Task: estimate the hybrid DFT (HSE06) result for a (001) film of MnO2 (about 10 Å thick) (remark: not the ground state).
Answer: total magnetic moment per atom 1.00 Bohr magnetons per atom

Q: What does DFT (r2SCAN) give for Zr_Hf in tetragonal Pt9TaHf2 (space group P4/mmm) (sublattice concentration 1/4)?
A: The D(E) averaged from about 0.4 eV below to about 0.4 eV above EF is 0.602 states/eV per atom.

Task: estimate the DFT (PBEsol) result for the (110) surface of monoclinic Pd8Fe2Sb (space group C2/m) (7.6 Å thick).
Answer: surface energy per unit area 1.84 J/m2

Task: estimate the r²SCAN+rVV10 result for Pb2SnBr6 (space group R-3m).
Answer: a-axis length 4.374 Å and lattice parameter c 56.48 Å

Q: What does r²SCAN+SOC give for the (110) surface of tetragonal MoNb2Hf (space group P4/mmm) (6.8 Å thick)?
A: The electron work function is 4.54 eV.

Task: estimate the DFT (PBEsol) result for As substituting for Sb in Ti5CuSb3 (space group P63/mcm) (1 in 12).
Answer: energy of substitution -0.63 eV

Q: What does DFT (r2SCAN) give for Cu_Pd (site 2 of 5) in orthorhombic Pd11Mn (space group Immm) (sublattice concentration 1/33) (remark: not the ground state)?
A: The a-axis length is 3.901 Å, the lattice constant b is 7.808 Å, the lattice parameter c is 11.69 Å, the doped-site bond distance d_avg, averaged over the 12 nearest neighbours is 2.723 Å and the ΔV/V (per-atom volumes) is -0.612 %.

Task: estimate the r²SCAN+SOC result for the (100) surface of CrB (space group Cmcm) (7.2 Å film) (remark: doubtful).
Answer: D(E) averaged from about 0.2 eV below to about 0.2 eV above EF 0.783 states/eV per atom, largest atomic spin magnetic moment 2.812 μB and magnitude of the largest atomic orbital magnetic moment 0.011 μB

Task: estimate the DFT (PBEsol) result for the (001) surface of Al5S8 (space group F-43m) (14.7 Å film).
Answer: surface energy per unit area 0.21 J/m2

Task: estimate the hybrid DFT (HSE06) result for an isolated sheet of monoclinic PtSn4S3Se7 (space group Cm) (2-layer) (remark: doubtful).
Answer: electron effective mass m* 0.59 m_e

Q: What does SCAN+rVV10 give for the (010) surface of orthorhombic GaO (space group Immm) (9.9 Å thick)?
A: The calculated minimum direct band gap is 2.309 eV.

Q: What does DFT (PBEsol) give for a neutral vanadium antisite on the tungsten site in tetragonal W2NbVO10 (space group P4mm) (28-atom supercell, referenced to the pure elements)?
A: The formation energy is -1.54 eV.

Q: What does SOGGA give for O_F (site 1 of 6) in triclinic AgPdF6 (space group P-1) (sublattice concentration 1/36) (remark: doubtful: it includes the strain energy of another functional's geometry)?
A: The energy of substitution is 1.90 eV.

Q: What does rVV10 give for an isolated sheet of orthorhombic FeGeOSe (space group Pca21) (2-layer) (remark: not the ground state; doubtful: the cells may differ in a second way, such as a distortion that only some of them made, so their differences needn't come from the stated change)?
A: The cleavage energy is 0.31 J/m2.

Q: What does DFT (PBEsol) give for the (10-10) surface of InSbTe2 (space group R-3m) (5.1 Å film)?
A: The electron work function is 4.35 eV.

Q: What does r²SCAN+SOC give for Cs substituting for Ba in BaSn2Ge2 (space group I4/mmm) (1 in 5)?
A: The D(E) averaged from about 0.4 eV below to about 0.4 eV above EF is 0.354 states/eV per atom.